Calculated properties

Crystal & Space group & Case & Functional & Repulsion U in the frontier d bands by constrained RPA [eV] & Ratio U/W of the frontier d bands by constrained RPA & Ratio of the cost of moving an electron between two ions to its orbitals' spread by hopping \\
\hline
AgO5Ti2 & Cmcm & bands: r2scan & constrained RPA (on r2SCAN's bands without spin) & 1.8 & 1.67 & 1.38 \\